{"compound": "neutral O atom interacting with a neutral Os atom in vacuum", "system": "lowest state found, E(AB) − E(A) − E(B)", "method": "scalar-relativistic LDA", "remark": "not checked against measurements; lacks spin-orbit coupling, which matters here", "interaction energy at a separation of 1.4 Å [eV]": -5.603, "interaction energy at a separation of 1.5 Å [eV]": -7.236}
{"compound": "Ta", "space_group": "Im-3m", "system": "Co in solid solution", "method": "r²SCAN", "remark": "this method missed its lab check on differences between solutes", "equilibrium vacancy-mechanism diffusion activation energy Q, measured from its lowest-energy site [eV]": 4.38}
{"compound": "non-crystalline Al2O3 with 7.2 F atoms per square nanometre", "system": "reaction Al(OCH3)2* + F* → Al vacancy + AlF(OCH3)2(g) at a top Al atom (originally bonded to 2 O and 2 F), simulation cell with a 1.11 nm² cross-section parallel to the surface", "method": "ωB97M-V//r2SCAN+rVV10", "remark": "not checked against measurements; one patch of a glass that a learned potential made; the surface is metastable, as it has a lower form", "E_des of the etch product [eV]": 3.55}
{"compound": "gas-phase ion-pair formation e⁻ + Si(OEt) → Si⁻ + OEt⁺ (rearranged) + e⁻", "method": "r2SCAN-D4//ωB97X-D3(BJ)", "remark": "not checked against measurements", "thermochemical threshold at 0 K [eV]": 9.27}
{"compound": "hawleyite (CdS)", "system": "W incorporated on the Cd sublattice", "method": "r²SCAN", "remark": "the spin is unsure", "number of singly occupied orbitals in the +4 charge state": 0.0, "number of singly occupied orbitals in the +3 charge state": 1, "number of singly occupied orbitals in the +2 charge state": 2, "on-site magnetic moment of W in the +3 charge state, integrated over the PAW sphere [μ_B]": 0.74, "on-site magnetic moment of W in the +2 charge state, integrated over the PAW sphere [μ_B]": 1.48}
{"compound": "amorphous In-Zn-O with In:Zn = 1:1", "system": "H atom (of a hydroxyl; nearest O at 1.040 and 1.45 Å; its O has In at 2.12 Å (which has 5 O), In at 2.16 Å (5 O), Zn at 2.46 Å (5 O)) at interstitial H (charge +1; as a hydroxyl; nearest metals Zn at 2.4 Å, In at 2.5 Å, Zn at 2.6 Å, In at 2.7 Å and Zn at 2.7 Å)", "method": "LAK on r2SCAN geometries", "remark": "such values missed their lab check, which had only other elements; a learned potential made the glass; includes a lasting rearrangement of the glass", "²H quadrupolar coupling constant (C_Q) [MHz]": 0.112, "electric field gradient asymmetry parameter": 0.12}
{"compound": "bare (0001) face of ruthenium", "system": "reaction Et2S2 → C2H5S* + C2H5S* (Et2S2 = diethyl disulfide), cell footprint 1.01 nm²", "method": "optB88-vdW//r2SCAN+rVV10", "remark": "not checked against measurements", "ΔE, separated reactants → adsorbed products, annealed surface [eV]": -4.54}
{"compound": "substitutional nitrogen on the oxygen site with additional hydrogen in the vicinity of the amorphous Al2O3/bixbyite In2O3(001) interface", "system": "distance to interface 1: 7.2 Å, bixbyite In2O3 side", "method": "HISS", "remark": "one site in one model; not checked against measurements", "passivation energy E_pass relative to H2 molecules at E_F = E_VBM + E_g/2 of bixbyite In2O3 (< 0 if exothermic) [eV]": -1.46}
{"compound": "tetragonal Hf0.5Zr0.5O2:Si (P42/nmc, Si at 6.25% of cations)", "system": "film constrained in plane to the (111) net of the polar phase, biaxially strained by +2%, own lowest-energy orientation, alloy modeled by one Hf15Zr15Si2O64 SQS", "method": "r2SCAN+rVV10", "remark": "this method missed its lab check; the tetragonal cell is distorted, and is tetragonal only on average", "energy relative to the monoclinic film [meV per formula unit]": -44.6}
{"compound": "reaction Mo(N(CH3)2)4* → Mo(N(CH3)2)3* + N(CH3)2* on Mo(321)", "method": "rev-vdW-DF2", "remark": "this method missed its lab check; no saddle, as the path falls straight to the products", "peak energy of the proposed reaction pathway with respect to the adsorbed reactant [eV]": 0.08, "energy of the highest point on the proposed path relative to the gas-phase reactant [eV]": -4.23}
{"compound": "interstitial O at the Σ11 (113)[1-10] symmetric tilt grain boundary in fluorite CoSi2", "system": "one solute atom per 0.94 nm²", "method": "RPBE", "remark": "not checked against measurements", "E_seg,min (bulk interstitial reference in CoSi2, negative = bound) [eV]": -1.15}
{"compound": "vacancy of O at the 180° domain wall on (11-20) in R3c LiNbO3", "system": "Y-wall geometry, charge state +2, defect at (0.25, 0.625, 0.875) in the paraelectric parent's rhombohedral setting, one defect per 82 Å² of wall area", "method": "HSE06 on r2SCAN+rVV10 geometries", "remark": "not checked against measurements", "energy barrier for moving the defect-free domain wall over the same wall area [eV]": 0.219}